{"compound": "Li6Ba8Mg2NF23", "space_group": "No. 59", "method": "r2SCAN", "mass per unit volume [g/cm3]": 5.22, "energy relative to competing phases [meV per atom]": 22, "cohesive energy [eV atom⁻¹]": 5.01}
{"compound": "AlHf2TaO8", "space_group": "No. 3", "method": "r2SCAN", "mass per unit volume [g/cm3]": 8.64, "energy relative to competing phases [meV per atom]": 49, "cohesive energy [eV atom⁻¹]": 7.37}
{"compound": "Ba2Si3O8", "space_group": "P21/c", "method": "r2SCAN", "mass per unit volume [g/cm3]": 3.95, "energy relative to competing phases [meV per atom]": 0, "cohesive energy [eV atom⁻¹]": 6.34, "expt.": "density = 3.93 g/cm³"}
{"compound": "Ni2Pt", "space_group": "Immm", "method": "r2SCAN", "mass per unit volume [g/cm3]": 14.04, "energy relative to competing phases [meV per atom]": 15, "cohesive energy [eV atom⁻¹]": 5.06, "D(E_F) [per eV per atom]": 1.11}
{"compound": "CuIn2Ga2O7", "space_group": "P63/mmc", "method": "r2SCAN", "mass per unit volume [g/cm3]": 6.42, "energy relative to competing phases [meV per atom]": 156, "cohesive energy [eV atom⁻¹]": 4.47, "D(E_F) [per eV per atom]": 0.05}
{"compound": "MoB6O12", "space_group": "R-3", "method": "r2SCAN+rVV10", "mass per unit volume [g/cm3]": 3.00, "energy relative to competing phases [meV per atom]": 79, "cohesive energy [eV atom⁻¹]": 6.51}
{"compound": "NaRuO4", "space_group": "No. 88", "method": "r2SCAN", "mass per unit volume [g/cm3]": 3.88, "energy relative to competing phases [meV per atom]": 11, "cohesive energy [eV atom⁻¹]": 4.29}
{"compound": "CuGePS", "space_group": "Pca21", "method": "r2SCAN", "mass per unit volume [g/cm3]": 4.42, "energy relative to competing phases [meV per atom]": 7, "cohesive energy [eV atom⁻¹]": 3.81}
{"compound": "Y5GaS4", "space_group": "No. 63", "method": "r2SCAN+rVV10", "mass per unit volume [g/cm3]": 4.98, "energy relative to competing phases [meV per atom]": 33, "cohesive energy [eV atom⁻¹]": 5.70, "D(E_F) [per eV per atom]": 0.48}
{"compound": "BaHgSe2", "space_group": "No. 62", "method": "r2SCAN+rVV10", "mass per unit volume [g/cm3]": 6.77, "energy relative to competing phases [meV per atom]": 18, "cohesive energy [eV atom⁻¹]": 3.44}
{"compound": "La2Mo3O12", "space_group": "No. 113", "method": "r2SCAN", "mass per unit volume [g/cm3]": 3.90, "energy relative to competing phases [meV per atom]": 16, "cohesive energy [eV atom⁻¹]": 6.18, "expt.": "La2Mo3O12 (tetragonal): density = 4.77 g/cm³ (289 K)"}
{"compound": "BaHg11", "space_group": "No. 141", "system": "no spin", "method": "r2SCAN", "mass per unit volume [g/cm3]": 12.08, "cohesive energy [eV atom⁻¹]": 0.75, "D(E_F) [per eV per atom]": 0.39}